monoclinic Cs1 Na1 O3 Pb1 [C2/c]; r²SCAN+rVV10; volume 18.0 Å³ per atom